First-principles data

Q: What does harmonic transition-state theory on optB88-vdW//rev-vdW-DF2 give for SiH3CH3* dissociation to SiH2CH3* + H* at the (0001) surface of ruthenium (remark: the same calculation in rev-vdW-DF2 missed its lab check on barriers; a bond is so stretched that an adsorbate may be little more than its pieces; it probably has a faster way to split; no saddle was found on the path; a reactant or product has no intact minimum)?
A: The log10 of the site-normalized backward rate constant in s⁻¹ at unit coverages, 300 °C is 5.1.

Q: What does harmonic transition-state theory on r2SCAN+rVV10//rev-vdW-DF2 give for the reaction MoCl3* → MoCl2* + Cl* on Si-terminated hexagonal MoSi2(10-11) (remark: the same calculation in rev-vdW-DF2 missed its lab check on barriers; a bond is so stretched that an adsorbate may be little more than its pieces; no saddle, as the path falls straight to the products)?
A: The log10 of the site-normalized backward rate constant in s⁻¹ at unit coverages, 300 °C is 2.4.

Q: What does harmonic transition-state theory on rev-vdW-DF2 give for the dissociation of Mo(NH3)F5* into MoF5* and NH3* on Mo/N-terminated β-Mo2N(001) (remark: this method missed its lab check on barriers; the program warned about an electronic state; a lower minimum than the products' lies just after the saddle)?
A: The log10 of the site-normalized backward rate constant in s⁻¹ at unit coverages, 300 °C is -1.2.

Task: estimate the harmonic transition-state theory on RPBE//rev-vdW-DF2 result for the reaction cyclo[CH(SiI3)CHCHCHCH]* → (Cp)* + SiI3* on Sc/Si-terminated ScSi(010) (axes c < a < b) (remark: the program warned about an electronic state; it probably has a faster way to split; only an estimate, as no saddle converged; a reactant or product has no intact minimum).
Answer: log10 of the site-normalized backward rate constant in s⁻¹ at unit coverages, 300 °C -15.3

Q: What does harmonic transition-state theory on RPBE//rev-vdW-DF2 give for MoO(CH3)Cl2* dissociation to Mo(CH3)Cl2* + O* at the (110) surface of molybdenum (remark: an earlier saddle may be higher; further bonds break past the saddle)?
A: The log10 of the site-normalized backward rate constant in s⁻¹ at unit coverages, 300 °C is 9.6.

Task: estimate the harmonic transition-state theory on RPBE//rev-vdW-DF2 result for the dissociation of adsorbed BO into adsorbed B and O on Al-terminated Al3Ti(110) (remark: the surface itself rearranges).
Answer: log10 of the site-normalized backward rate constant in s⁻¹ at unit coverages, 300 °C 5.5

Task: estimate the harmonic transition-state theory on optB88-vdW//rev-vdW-DF2 result for the reaction TiF4* + Si* → TiF3* + SiF* on Si-terminated C54-TiSi2(111) (remark: the same calculation in rev-vdW-DF2 missed its lab check on barriers; the saddle is only one stage's, and another may be higher; DFT didn't follow the whole path).
Answer: log10 of the site-normalized backward rate constant in s⁻¹ at unit coverages, 300 °C 7.3

Task: estimate the harmonic transition-state theory on RPBE//rev-vdW-DF2 result for the reaction AlH(hfac)* → AlH* + hfac* on Al-terminated θ-CuAl2(001) (hfac: hexafluoroacetylacetonate) (remark: the surface itself rearranges; the barrier may be too low, as DFT didn't follow the whole path; DFT didn't follow the whole path).
Answer: log10 of the site-normalized backward rate constant in s⁻¹ at unit coverages, 300 °C 4.6